Computed values

Calculations on Pb substituting for Ag (Pb_Ag) in AgAl4 [P-6m2] (x_Pb = 16.7%) with DFT (PBEsol) yield a near-Fermi-level density of states (DOS, window half-width ≈ 0.4 eV) of 0.375 states/eV per atom.
With optB88-vdW, we obtain for Zr substituting for Hf (Zr_Hf) (site 1 of 2) in Hf3TiN4 [Pmmm] (1-in-12 replacement) a near-Fermi-level density of states (DOS, window half-width ≈ 0.4 eV) of 0.341 states/eV per atom.
With LAK, we obtain for TaW2HfSe8 [P-6m2] a near-Fermi-level density of states (DOS, window half-width ≈ 0.4 eV) of 0.256 states/eV per atom.
Calculations on TiIrO4 [Cmmm] with DFT (PBE) yield a near-Fermi-level density of states (DOS, window half-width ≈ 0.4 eV) of 0.360 states/eV per atom.
Calculations on TaWCN [Cm] with DFT (PBE) yield a near-Fermi-level density of states (DOS, window half-width ≈ 0.4 eV) of 0.107 states/eV per atom and an energy of mixing ΔE_mix (reference states: TaWN2 and TaWC2, both in space group Pmm2) of -178.4 meV/atom.
Calculations on a neutral interstitial N atom (N_i) in TaW [Cmmm] (32-atom simulation cell) with WC yield a near-Fermi-level density of states (DOS, window half-width ≈ 0.4 eV) of 0.614 states/eV per atom.
Calculations on Cd2Sn2Hg4Te7S [I4/mmm] with DFT (PBEsol) yield a near-Fermi-level density of states (DOS, window half-width ≈ 0.4 eV) of 0.353 states/eV per atom.
Calculations on Se substituting for N (Se_N) in Ti3CN2 [P-3m1] (1-in-8 replacement) with r2SCAN meta-GGA (remark: doubtful: the average over energy may be far from the value at the Fermi level itself, and can even change the other way) yield a near-Fermi-level density of states (DOS, window half-width ≈ 0.4 eV) of 0.363 states/eV per atom.